Calculations on a Zn atom (bonded to 4 O; to 5 O without the defect; 2.35 Å from the defect) at an O vacancy holding one H (charge -1; as H on metal; the missing O was bonded to 1 In and 2 Zn; nearest metals Zn at 1.9 Å, In at 2.2 Å, Zn at 2.4 Å, Ga at 3.0 Å and Zn at 3.5 Å) in am-InGaZnO₄ with LAK on r2SCAN geometries (remark: such values missed their lab check; a learned potential made the glass; metals trap two of the electrons, and in HSE06 such forms are almost never as stable as charge +1) yield a quadrupole coupling C_Q of ⁶⁷Zn of -15.1 MHz.